* Li5PS (P4/mmm), +1.6% uniaxial strain along [001], other dimensions held: HSE06 hybrid DFT calculated electronic band gap 2.0 eV
* MgIn2SnO6 (R3): r²SCAN+D3(BJ) calculated electronic band gap 2.5 eV